DFT results

- orthorhombic Ca3GeO (Imma), under biaxial strain of +2.25% in the (001) plane, other dimensions fixed: MACE-MPA-0+D3(BJ) (machine-learned potential) strain energy per atom 9.470 meV per atom, mean biaxial stress (tension positive) 3.081 GPa
- InAlSb2 (R3m), -0.75% biaxial strain in the (0001) plane: PET-OMAD-S (machine-learned potential) strain energy per atom 1.153 meV per atom, mean biaxial stress (tension positive) -0.746 GPa
- tetragonal ZnIn2Se4 (zinc indium selenide) (P-42m), biaxial ε∥ = -1%, (001) plane: PET-OMat-S (machine-learned potential) strain energy per atom 0.800 meV per atom, mean biaxial stress (tension positive) -0.458 GPa
- orthorhombic PtAu5 (Cmmm), biaxial ε∥ = -3.6%, (100) plane: EAM (force field) strain energy per atom 17.95 meV per atom, mean biaxial stress (tension positive) -4.944 GPa